DFT results

Compound, Case, Method, Al-As distance (bond to the leaving group) [Å], Magnitude of the imaginary frequency [cm-1]
"TS1 (Al(OH)2(H2O)-AsH2 + HCl, Al–As cleavage, AlAs cluster model, aq.)", "3 further explicit waters, etchant at 1 mol/L, its parts already together, direct path with no adduct; at this point: H transfer", B3LYP-D4/C-PCM, 2.471, 1016